Task: estimate the r2SCAN + spin-orbit coupling result for YCo4 (I4/mmm).
Answer: anisotropy constant K -0.094 MJ/m³ and magnetocrystalline anisotropy energy -0.011 meV per magnetic atom

Q: What does r2SCAN + spin-orbit coupling give for CrZnAl2 (I-4m2)?
A: The anisotropy constant K is -0.10 MJ/m³ and the magnetocrystalline anisotropy energy is -0.038 meV per magnetic atom.

Task: estimate the r2SCAN + spin-orbit coupling result for ZrFe₂B₂ (No. 139).
Answer: anisotropy constant K 0.82 MJ/m³, magnetocrystalline anisotropy energy 0.14 meV per magnetic atom, μ₀H_a 2.4 T, magnetic hardness parameter 1.17 and theoretical maximum energy product 149 kJ/m³

Task: estimate the r2SCAN + spin-orbit coupling result for Y₂CoIrAl (No. 44).
Answer: anisotropy constant K 0.16 MJ/m³ and magnetocrystalline anisotropy energy 0.095 meV per magnetic atom

Task: estimate the r2SCAN + spin-orbit coupling result for Na₂CrH₂F₈ (No. 12).
Answer: anisotropy constant K 0.0028 MJ/m³ and magnetocrystalline anisotropy energy 0.0025 meV per magnetic atom

Q: What does r2SCAN + spin-orbit coupling give for V₆CrGa (No. 38)?
A: The anisotropy constant K is 0.020 MJ/m³.

Q: What does r2SCAN + spin-orbit coupling give for Fe₄Co₃ (No. 12)?
A: The anisotropy constant K is 0.085 MJ/m³, the magnetocrystalline anisotropy energy is 0.0061 meV per magnetic atom, the μ₀H_a is 0.087 T, the magnetic hardness parameter is 0.13 and the theoretical maximum energy product is 164 kJ/m³.

Task: estimate the r2SCAN + spin-orbit coupling result for C₂₀H₁₄MnO₁₀ (No. 2).
Answer: anisotropy constant K 0.0018 MJ/m³ and magnetocrystalline anisotropy energy 0.0048 meV per magnetic atom

Q: What does r2SCAN + spin-orbit coupling give for Fe2CuGa (I4/mmm)?
A: The anisotropy constant K is 0.46 MJ/m³, the magnetocrystalline anisotropy energy is 0.069 meV per magnetic atom, the μ₀H_a is 0.94 T, the magnetic hardness parameter is 0.62 and the theoretical maximum energy product is 295 kJ/m³.

Q: What does r2SCAN + spin-orbit coupling give for Ba₂CrO₃Cl (No. 129)?
A: The anisotropy constant K is -0.042 MJ/m³ and the magnetocrystalline anisotropy energy is -0.033 meV per magnetic atom.

Task: estimate the r2SCAN + spin-orbit coupling result for RuPd12Pt3 (P4/mmm).
Answer: anisotropy constant K -0.75 MJ/m³ and magnetocrystalline anisotropy energy -1.1 meV per magnetic atom

Task: estimate the r2SCAN + spin-orbit coupling result for VNi₄Ge (No. 12).
Answer: anisotropy constant K 0.18 MJ/m³ and magnetocrystalline anisotropy energy 0.075 meV per magnetic atom